First-principles data

Compound	System	Method	Result
gaseous OsCp2	-	PBE0-D3(BJ)	Os-C distance (centre to ligand) 2.174 Å; intrinsic atomic orbital charge on the central Os 0.61 e; Bader charge on the central Os 0.72 e
gaseous OsMe	name: methylosmium	ωB97X-D3(BJ)	Os-C distance 2.006 Å